At the HSE06 level, Cs4Pr3DyS8 [R-3m] (remark: 4f levels left out) shows a calculated band gap Eg of 2.97 eV.
At the HSE06 level, LiBaLuO3 [Cmcm] shows a calculated band gap Eg of 4.39 eV.
According to r2SCAN, V2Ni5Pt5 [C2/m] has a calculated band gap Eg of 0.00 eV.
According to HSE06, C10H6O2N2F6 [P-1] has a calculated band gap Eg of 4.03 eV.
At the r2SCAN+U level, Sr2La2MgMnO8 [Pmm2] shows a calculated band gap Eg of 2.62 eV.
According to HSE06, CeTi2O5 [P-1] has a calculated band gap Eg of 0.87 eV.
At the HSE06 level, Ba3Nb2S9 [P21/c] shows a calculated band gap Eg of 2.27 eV.
According to HSE06, Rb3Cd2MnCl9 [P-3m1] has a calculated band gap Eg of 3.13 eV.
According to HSE06, KAgScCl5 [C2/c] has a calculated band gap Eg of 4.22 eV.
At the r2SCAN+rVV10 level, GdICl2 [C2/m] shows a calculated band gap Eg of 3.12 eV.
At the HSE06 level, Sr2FeHfO6 [P4/mmm] shows a calculated band gap Eg of 0.00 eV.
At the r2SCAN+rVV10 level, C6H12PN3S [R3m] shows a calculated band gap Eg of 4.54 eV.